First-principles data

| Crystal | Space group | Case | Theory | Remark | Energy of substitution [eV] |
|---|---|---|---|---|---|
| V2Rh9Al | P4/mmm, tetragonal | Zn dopant on an Al site, substituted fraction x = 1/4 | PET-OMAD-S (machine-learned potential) | - | 1.40 |
| Ca3NSb | P63/mmc | Si substituting for Sb, 1 in 6 | hybrid DFT (HSE06) | doubtful: it includes the strain energy of another functional's geometry | 3.14 |
| Hf2Zr7 | P-62m | Ti substituting for Hf, 1 in 6 | hybrid DFT (HSE06) | - | 0.08 |
| HfZr2TaSe8 | C2/m, monoclinic | P dopant on a Se site (site 4 of 4), substituted fraction x = 1/16 | mBEEF | doubtful: it includes the strain energy of another functional's geometry | 1.91 |
| InGaAl3P5 | P1, triclinic | Ge dopant on an Al site (site 2 of 3), substituted fraction x = 1/12 | r2SCAN+D3(BJ)-ATM | doubtful: it includes the strain energy of another functional's geometry | 2.34 |
| Li2Tl | Cmcm | Ag substituting for Tl, 1 in 12 | PET-OMAD-S (machine-learned potential) | - | 0.43 |
| Ba2AuSb | P4/mmm | Ca substituting for Ba, 1 in 16 | DFT (PBEsol) | - | 0.20 |
| Pd2Au5Zn | Pbam, orthorhombic | Ga dopant on an Au site (site 3 of 3), substituted fraction x = 1/20 | DFT (PBEsol) | - | -1.00 |
| YScN2 | R3m, rhombohedral | Si dopant on a N site (site 8 of 8), substituted fraction x = 1/24 | DFT (r2SCAN) | - | 6.46 |
| NbIrZn | P-62m, hexagonal | Mg dopant on a Zn site, substituted fraction x = 1/9 | DFT (r2SCAN) | - | 0.46 |
| Ti2MoGe6 | C222, orthorhombic | Ta dopant on a Ti site, substituted fraction x = 1/8 | DFT (r2SCAN) | - | 0.66 |
| NiAs-type AuSn | - | Ge dopant on an Au site, substituted fraction x = 1/16 | DFT (PBEsol) | - | 0.83 |